DFT results

| crystal | case | functional | d_min(O–Ru), adsorbate O to surface Ru [Å] |
|---|---|---|---|
| atomic O adsorbed on Ru(0001) precovered with 5.9 CH3 per nm² | 1.02 nm² cell | rev-vdW-DF2 | 1.98 |